Computed values

We ran r2SCAN+D3(BJ) on InLiCs₂F₆ [#164] and found that its electron effective mass is 0.59 m0.
We ran PBEsol on Li₂CaSrP₂ [#164] and found that its electron effective mass is 0.46 m0.
We ran PBEsol on TiAuIn [F-43m] and found that its electron effective mass is 0.56 m0.
We ran r2SCAN on Ba2SrHf3O9 [P-3m1] and found that its electron effective mass is 0.47 m0.
We ran WC on Tl3TaTe4 [I-43m] and found that its electron effective mass is 0.58 m0.
We ran r2SCAN on ZrBa₂GeO₆ [#123] and found that its electron effective mass is 0.33 m0.
We ran MGGAC on NbY₂KO₆ [#12] (remark: doubtful) and found that its electron effective mass is 3.69 m0.
When InPdHfLi [#216] is calculated with PBEsol, the electron effective mass is 0.85 m0.
When Sc2Se3 [P-3m1] is calculated with HSE06+D3(BJ), the electron effective mass is 0.52 m0.
We ran r2SCAN on ScGa3InN5 [Imm2] and found that its electron effective mass is 0.46 m0.
We ran r2SCAN on Hf₂SnSiO₈ [#12] and found that its electron effective mass is 0.42 m0.
When CuNa₅SbAs [#160] is calculated with r2SCAN, the electron effective mass is 0.54 m0.
We ran LDA on SnLi₂SSe₂ [#44] and found that its electron effective mass is 0.27 m0.
We ran r2SCAN on Ga₇P₄As₃ [#160] (remark: doubtful) and found that its electron effective mass is 0.16 m0.
When Ta2W2O11 [R-3m] is calculated with PBEsol, the electron effective mass is 0.66 m0.
When Rb3ScBr6 [R-3] is calculated with PBEsol (remark: doubtful), the electron effective mass is 2.95 m0.
We ran r2SCAN on Ba4BiSbO8 [Cmmm] and found that its electron effective mass is 0.51 m0.
We ran HSE06 on strontium chromate [#141] and found that its electron effective mass is 1.37 m0.
We ran PBEsol on AlNaNH [#186] and found that its electron effective mass is 0.32 m0.
When NaAlSnSe4 [I-4] is calculated with MS1, the electron effective mass is 0.41 m0.
When AlGa₂P₂As [#44] is calculated with mTASK, the electron effective mass is 0.31 m0.
When GaAl₇Ca₂O₁₄ [#1] is calculated with r2SCAN, the electron effective mass is 0.43 m0.
When AlGa₂InSb₄ [#8] is calculated with LDA (remark: doubtful: the gap is so narrow that the bands may be inverted), the electron effective mass is 0.02 m0.
When cesium hexafluorotantalate(V) [#225] is calculated with PBEsol (remark: doubtful), the electron effective mass is 7.20 m0.